DFT results

Cu(acac) + NH₃ → CuH(acac)(NH₂) (oxidative addition, gas phase), acac: acetylacetonate / transition-state theory with Eckart tunneling on ωB97M-V//ωB97X-D3(BJ) (remark: this method missed its lab check on rates; needs a change of spin, so may be far slower; may be far slower at low pressure; a path in another spin may be far faster) / log10 of the high-pressure-limit rate constant (cm³ molecule⁻¹ s⁻¹) for the triplet pathway at 100 °C -48.1 / log10 of the high-pressure-limit rate constant (cm³ molecule⁻¹ s⁻¹) for the triplet pathway at 200 °C -40.7 / log10 of the high-pressure-limit rate constant (cm³ molecule⁻¹ s⁻¹) for the triplet pathway at 300 °C -35.8 / log10 of the high-pressure-limit rate constant (cm³ molecule⁻¹ s⁻¹) for the triplet pathway at 400 °C -32.2
added Ru atom in a-Ge₂As₃Se₅, q = -1, average of the lowest-energy sites of the cells / DFT (r2SCAN) (remark: a learned potential made the glass; the guest binds to a flaw of the glass in some cells) / Bader effective charge of Ru, positive for electron loss 0.24 e / net magnetic moment (spin) 1 μ_B